DFT results

When a neutral vacancy on the As sublattice in a sheet of As₂Te₃ (As-rich limit, 35-atom supercell) is calculated with hybrid DFT (HSE06) (remark: doubtful: it includes the strain energy of another functional's geometry), the formation energy E_f is 1.33 eV.
We ran PET-OMat-S (machine-learned potential) on a neutral vacancy on the P sublattice (site 5 of 5) in ordered Ta₀.₃₇₅Nb₀.₆₂₅P (#1) (32-atom supercell, elemental reference states) and found that its formation energy E_f is 4.14 eV.